Simulation summary

Formula	Case	Method	Remark	Result
H-Si(100) surface (2×1, 1 H on each dimer atom)	etch step (*O)(*Si)(*SiH)SiF + HF(g) + H2O(g) → (*Si)(*SiH)SiF2···*OH + H2O(g) (HF adding across the Si-O back bond, with H2O as the proton's relay; O inserted in one of its back bonds), cell area 1.18 nm²	rev-vdW-DF2//r2SCAN+rVV10	r2SCAN+rVV10 missed its lab check on barriers; a better way to the gas may need less	maximum energy increase from any state to any later state along the reaction path, counting desorption 1.20 eV
α-cristobalite SiO₂(101) at a hydroxyl coverage of 4.9 nm⁻² (one OH per silanol Si)	reaction O-SiH2(NHtBu)* + H → O-SiH(NHtBu)* + H2 (hydrogen abstraction by a radical; following O-H* + SiH2(NHtBu)2 → O-SiH2(NHtBu)* + tBuNH2; the grafted Si is bonded to one O of the surface), cell area 1.63 nm²	RPBE//r2SCAN+rVV10	not checked against measurements; no saddle was found	overall barrier height including desorption, max(Ej − Ei) over all states i and later states j 0.00 eV